Computed values

PBE run on Hf₂Re in I4/mmm, #139 finished: formation energy = -0.17 eV per atom
r²SCAN run on Lu2Pt in P-3m1 finished: formation energy = -0.79 eV per atom
r²SCAN run on PbZrMo2S6 in P63/m finished: theoretical least direct gap = 0.58 eV
r2SCAN+rVV10 run on KSc₂F₇ in C2/m, #12 finished: volume = 13.5 Å³ per atom
DD-r2SCANH with spin-orbit coupling run on AcScO3 in R-3c finished: excess of the least direct gap over the band gap by DD-r2SCANH = 0.00 eV
r2SCAN+rVV10 run on TlPO₃ in P2₁, #4 finished: formation energy = -1.99 eV per atom
HSE06 run on SnSiO₄ in Cmcm, #63 finished: theoretical band gap = 3.72 eV
r2SCAN+rVV10 run on (0001) Mo₂N₃ surface in P6̄m2, #187 finished: surface energy = 1.38 J/m²
r2SCAN+rVV10 run on (0001) BiSCl surface in P3̄m1, #164 finished: surface energy = 0.12 J/m²
HSE (33% exact exchange) defect calculations run on GaAs:Mg ([Mg] = 10^18.3 cm⁻³, growth temperature 800 °C, anion share 0.9) finished: acceptor level = 0.0209 eV
r²SCAN run on Li₂PtF₆ in P312, #149 finished: theoretical band gap = 3.08 eV
r²SCAN run on CsNaPd₄P₄ in P4/mmm, #123 finished: volume = 20.2 Å³ per atom
r²SCAN run on Nb₃Os₂CuSn₃ in P6̄2m, #189 finished: theoretical band gap = 0.00 eV
PBE run on (100) LaAu surface in Fm3̄m, #225 finished: surface energy = 0.56 J/m²
PBE run on (111) CrB-type VB surface in Cmcm, #63 finished: surface energy = 3.36 J/m²
r²SCAN run on NaNdTi₂O₆ in Pmn2₁, #31 (remark: 4f moments left out) finished: magnetic moment = 0.00 μB per atom
r²SCAN run on ReGa in P3m1 finished: magnetic moment = 0.00 μB per atom
LDA run on TiGeSe in P4/nmm, #129, compare: mixture finished: volume in LDA = 16.11 Å³ per atom, formation energy in LDA = -0.892 eV per atom
HSE06 run on NaMgIrH₆ in F4̄3m, #216 finished: theoretical least direct gap = 5.15 eV
r2SCAN+rVV10 run on CdBeSiSe₄ in I4̄, #82, neutral Cd monovacancy (V_{Cd}), in the cadmium-rich limit finished: formation energy = 3.61 eV
r2SCAN+rVV10 run on ThGeS in I4/mmm finished: magnetic moment = 0.00 μB per atom
PBE run on (010) BaTh₂Pt₃ surface in Cmcm, #63 finished: work function = 2.12 eV
PBEsol run on SmCdSn in Pnma, #62 finished: density = 8.46 g/cm³, states at Fermi level = 0.61 per eV per atom
PBE run on CeZrRe4 in P-3m1 finished: formation energy = -0.21 eV per atom